With scalar-relativistic r²SCAN, we obtain for a pair of neutral Pd and Sn atoms in vacuum (different orbitals for different spins, lowest state found) a number of excess majority-spin electrons at a distance of 0.35 Å of 4, a number of excess majority-spin electrons at a distance of 0.4 Å of 4, a number of excess majority-spin electrons at a distance of 0.45 Å of 2, a number of excess majority-spin electrons at a distance of 0.5 Å of 6, a number of excess majority-spin electrons at a distance of 0.7 Å of 2 and a number of excess majority-spin electrons at a distance of 0.8 Å of 2.

With scalar-relativistic MP2, we obtain for a pair of neutral Ne and Ni atoms in vacuum (different orbitals for different spins, lowest state found) (remark: unlike r2SCAN's) a number of excess majority-spin electrons at a distance of 1.6 Å of 0.00.

Calculations on a pair of neutral S and Cr atoms in vacuum (different orbitals for different spins, lowest state found) with scalar-relativistic CCSD(T) (remark: unlike r2SCAN's) yield a number of excess majority-spin electrons at a distance of 1.5 Å of 2.

Calculations on an isolated pair of neutral Mg and Ga atoms (lowest electronic state found, spin-unrestricted) with scalar-relativistic ωB97M-V (remark: unlike r2SCAN's) yield a number of excess majority-spin electrons at a distance of 1.8 Å of 1.

Calculations on a pair of neutral Cr and Zr atoms in vacuum (different orbitals for different spins, lowest state found) with scalar-relativistic Hartree-Fock (remark: unlike r2SCAN's) yield a number of excess majority-spin electrons at a distance of 0.7 Å of 2, a number of excess majority-spin electrons at a distance of 0.8 Å of 2, a number of excess majority-spin electrons at a distance of 1.2 Å of 2, a number of excess majority-spin electrons at a distance of 1.3 Å of 2 and a number of excess majority-spin electrons at a distance of 1.4 Å of 2.

Calculations on a pair of neutral B and Pb atoms in vacuum (different orbitals for different spins, lowest state found) with scalar-relativistic LDA (remark: unlike r2SCAN's) yield a number of excess majority-spin electrons at a distance of 1.8 Å of 1.

With scalar-relativistic r²SCAN, we obtain for a pair of neutral H and Pt atoms in vacuum (different orbitals for different spins, lowest state found) a number of excess majority-spin electrons at a distance of 0.3 Å of 1, a number of excess majority-spin electrons at a distance of 0.35 Å of 1, a number of excess majority-spin electrons at a distance of 0.4 Å of 1, a number of excess majority-spin electrons at a distance of 0.45 Å of 1, a number of excess majority-spin electrons at a distance of 0.5 Å of 1 and a number of excess majority-spin electrons at a distance of 0.6 Å of 1.

Calculations on an isolated pair of neutral F and Os atoms (lowest electronic state found, spin-unrestricted) with scalar-relativistic r²SCAN yield a number of excess majority-spin electrons at a distance of 0.5 Å of 3, a number of excess majority-spin electrons at a distance of 0.6 Å of 3, a number of excess majority-spin electrons at a distance of 0.7 Å of 1, a number of excess majority-spin electrons at a distance of 0.8 Å of 1, a number of excess majority-spin electrons at a distance of 0.9 Å of 1 and a number of excess majority-spin electrons at a distance of 1 Å of 1.

With scalar-relativistic r²SCAN, we obtain for a pair of neutral K and Zr atoms in vacuum (different orbitals for different spins, lowest state found) a number of excess majority-spin electrons at a distance of 1.3 Å of 3, a number of excess majority-spin electrons at a distance of 1.4 Å of 3, a number of excess majority-spin electrons at a distance of 1.5 Å of 3, a number of excess majority-spin electrons at a distance of 1.6 Å of 3, a number of excess majority-spin electrons at a distance of 1.8 Å of 3 and a number of excess majority-spin electrons at a distance of 2 Å of 3.

With scalar-relativistic r²SCAN, we obtain for a pair of neutral Rh and Pt atoms in vacuum (different orbitals for different spins, lowest state found) a number of excess majority-spin electrons at a distance of 1.6 Å of 3, a number of excess majority-spin electrons at a distance of 1.8 Å of 3, a number of excess majority-spin electrons at a distance of 2 Å of 3 and a number of excess majority-spin electrons at a distance of 2.2 Å of 3.

Calculations on an isolated pair of neutral Mo and Hf atoms (lowest electronic state found, spin-unrestricted) with scalar-relativistic r²SCAN (remark: spin-contaminated, so the true ground state's may differ) yield a number of excess majority-spin electrons at a distance of 2.2 Å of 2.

Calculations on an isolated pair of neutral Zr and Pd atoms (lowest electronic state found, spin-unrestricted) with scalar-relativistic r²SCAN yield a number of excess majority-spin electrons at a distance of 1.6 Å of 2, a number of excess majority-spin electrons at a distance of 1.8 Å of 2, a number of excess majority-spin electrons at a distance of 2 Å of 2 and a number of excess majority-spin electrons at a distance of 2.2 Å of 2.

With scalar-relativistic r²SCAN, we obtain for a pair of neutral He and Be atoms in vacuum (different orbitals for different spins, lowest state found) a number of excess majority-spin electrons at a distance of 1.2 Å of 0.00, a number of excess majority-spin electrons at a distance of 1.3 Å of 0.00, a number of excess majority-spin electrons at a distance of 1.4 Å of 0.00, a number of excess majority-spin electrons at a distance of 1.5 Å of 0.00, a number of excess majority-spin electrons at a distance of 1.6 Å of 0.00 and a number of excess majority-spin electrons at a distance of 1.8 Å of 0.00.

Calculations on an isolated pair of neutral Ca and Rb atoms (lowest electronic state found, spin-unrestricted) with scalar-relativistic r²SCAN yield a number of excess majority-spin electrons at a distance of 1.2 Å of 1, a number of excess majority-spin electrons at a distance of 1.3 Å of 1, a number of excess majority-spin electrons at a distance of 1.4 Å of 1, a number of excess majority-spin electrons at a distance of 1.5 Å of 1, a number of excess majority-spin electrons at a distance of 1.6 Å of 1 and a number of excess majority-spin electrons at a distance of 1.8 Å of 1.

Calculations on an isolated pair of neutral Be and Te atoms (lowest electronic state found, spin-unrestricted) with scalar-relativistic r²SCAN yield a number of excess majority-spin electrons at a distance of 0.125 Å of 2, a number of excess majority-spin electrons at a distance of 0.15 Å of 0.00, a number of excess majority-spin electrons at a distance of 0.2 Å of 0.00, a number of excess majority-spin electrons at a distance of 0.25 Å of 0.00, a number of excess majority-spin electrons at a distance of 0.3 Å of 0.00 and a number of excess majority-spin electrons at a distance of 0.35 Å of 0.00.

Calculations on a pair of neutral Be and Mn atoms in vacuum (different orbitals for different spins, lowest state found) with scalar-relativistic r²SCAN (remark: spin-contaminated, so the true ground state's may differ) yield a number of excess majority-spin electrons at a distance of 2 Å of 5 and a number of excess majority-spin electrons at a distance of 2.2 Å of 5.

With scalar-relativistic MP2, we obtain for a pair of neutral Kr and Pt atoms in vacuum (different orbitals for different spins, lowest state found) (remark: unlike r2SCAN's) a number of excess majority-spin electrons at a distance of 2.6 Å of 0.00.

With scalar-relativistic r²SCAN, we obtain for a pair of neutral F and K atoms in vacuum (different orbitals for different spins, lowest state found) (remark: spin-contaminated, so the true ground state's may differ) a number of excess majority-spin electrons at a distance of 0.4 Å of 0.00.

Calculations on a pair of neutral N and K atoms in vacuum (different orbitals for different spins, lowest state found) with scalar-relativistic MP2 (remark: unlike r2SCAN's) yield a number of excess majority-spin electrons at a distance of 0.15 Å of 0.00, a number of excess majority-spin electrons at a distance of 0.2 Å of 0.00, a number of excess majority-spin electrons at a distance of 0.25 Å of 0.00 and a number of excess majority-spin electrons at a distance of 0.3 Å of 0.00.

With scalar-relativistic r²SCAN, we obtain for a pair of neutral Ne and S atoms in vacuum (different orbitals for different spins, lowest state found) a number of excess majority-spin electrons at a distance of 1.5 Å of 0.00, a number of excess majority-spin electrons at a distance of 1.6 Å of 0.00, a number of excess majority-spin electrons at a distance of 1.8 Å of 2, a number of excess majority-spin electrons at a distance of 2 Å of 2, a number of excess majority-spin electrons at a distance of 2.2 Å of 2 and a number of excess majority-spin electrons at a distance of 2.4 Å of 2.

Calculations on a pair of neutral Li and Cs atoms in vacuum (different orbitals for different spins, lowest state found) with scalar-relativistic MP2 (remark: unlike r2SCAN's) yield a number of excess majority-spin electrons at a distance of 1 Å of 0.00, a number of excess majority-spin electrons at a distance of 1.1 Å of 0.00, a number of excess majority-spin electrons at a distance of 1.2 Å of 0.00, a number of excess majority-spin electrons at a distance of 1.3 Å of 0.00, a number of excess majority-spin electrons at a distance of 1.4 Å of 0.00 and a number of excess majority-spin electrons at a distance of 1.5 Å of 0.00.

Calculations on a pair of neutral Pd and Re atoms in vacuum (different orbitals for different spins, lowest state found) with scalar-relativistic r²SCAN yield a number of excess majority-spin electrons at a distance of 0.45 Å of 3, a number of excess majority-spin electrons at a distance of 0.5 Å of 3, a number of excess majority-spin electrons at a distance of 0.6 Å of 5, a number of excess majority-spin electrons at a distance of 0.7 Å of 5, a number of excess majority-spin electrons at a distance of 0.8 Å of 3 and a number of excess majority-spin electrons at a distance of 0.9 Å of 3.

With scalar-relativistic ωB97M-V, we obtain for a pair of neutral S and Mn atoms in vacuum (different orbitals for different spins, lowest state found) (remark: unlike r2SCAN's) a number of excess majority-spin electrons at a distance of 0.7 Å of 1, a number of excess majority-spin electrons at a distance of 1.3 Å of 3 and a number of excess majority-spin electrons at a distance of 1.4 Å of 3.

Calculations on a pair of neutral Cu and Cs atoms in vacuum (different orbitals for different spins, lowest state found) with scalar-relativistic LDA (remark: unlike r2SCAN's) yield a number of excess majority-spin electrons at a distance of 0.6 Å of 2.

Calculations on a pair of neutral Ca and Sc atoms in vacuum (different orbitals for different spins, lowest state found) with scalar-relativistic r²SCAN (remark: spin-contaminated, so the true ground state's may differ) yield a number of excess majority-spin electrons at a distance of 2.6 Å of 1 and a number of excess majority-spin electrons at a distance of 2.8 Å of 1.

With scalar-relativistic r²SCAN, we obtain for a pair of neutral He and Rh atoms in vacuum (different orbitals for different spins, lowest state found) a number of excess majority-spin electrons at a distance of 0.3 Å of 1, a number of excess majority-spin electrons at a distance of 0.35 Å of 1, a number of excess majority-spin electrons at a distance of 0.4 Å of 1, a number of excess majority-spin electrons at a distance of 0.45 Å of 1, a number of excess majority-spin electrons at a distance of 0.5 Å of 1 and a number of excess majority-spin electrons at a distance of 0.6 Å of 1.

With scalar-relativistic r²SCAN, we obtain for an isolated pair of neutral K and Sr atoms (lowest electronic state found, spin-unrestricted) a number of excess majority-spin electrons at a distance of 3.5 Å of 1, a number of excess majority-spin electrons at a distance of 3.75 Å of 1 and a number of excess majority-spin electrons at a distance of 4 Å of 1.

With scalar-relativistic r²SCAN, we obtain for the free, non-ionized neon atom (lowest unrestricted SCF solution found) a net number of unpaired spins of 0.00 and a highest occupied orbital energy of -13.97 eV.

With scalar-relativistic r²SCAN, we obtain for a system of two uncharged Zr atoms in free space (different orbitals for different spins, lowest state found) a number of excess majority-spin electrons at a distance of 0.9 Å of 0.00, a number of excess majority-spin electrons at a distance of 1 Å of 2, a number of excess majority-spin electrons at a distance of 1.1 Å of 2, a number of excess majority-spin electrons at a distance of 1.2 Å of 2, a number of excess majority-spin electrons at a distance of 2 Å of 2 and a number of excess majority-spin electrons at a distance of 2.2 Å of 2.

With scalar-relativistic r²SCAN, we obtain for an isolated pair of neutral Mg and V atoms (lowest electronic state found, spin-unrestricted) a number of excess majority-spin electrons at a distance of 2.4 Å of 5 and a number of excess majority-spin electrons at a distance of 2.6 Å of 5.

Calculations on a pair of neutral Cs and Re atoms in vacuum (different orbitals for different spins, lowest state found) with scalar-relativistic Hartree-Fock (remark: unlike r2SCAN's) yield a number of excess majority-spin electrons at a distance of 0.4 Å of 2, a number of excess majority-spin electrons at a distance of 1.2 Å of 0.00, a number of excess majority-spin electrons at a distance of 1.8 Å of 2, a number of excess majority-spin electrons at a distance of 2 Å of 4, a number of excess majority-spin electrons at a distance of 2.8 Å of 6 and a number of excess majority-spin electrons at a distance of 3 Å of 6.

Calculations on an isolated pair of neutral C and Os atoms (lowest electronic state found, spin-unrestricted) with scalar-relativistic r²SCAN yield a number of excess majority-spin electrons at a distance of 0.5 Å of 0.00, a number of excess majority-spin electrons at a distance of 0.6 Å of 0.00, a number of excess majority-spin electrons at a distance of 0.9 Å of 0.00, a number of excess majority-spin electrons at a distance of 1 Å of 0.00, a number of excess majority-spin electrons at a distance of 1.1 Å of 2 and a number of excess majority-spin electrons at a distance of 1.2 Å of 2.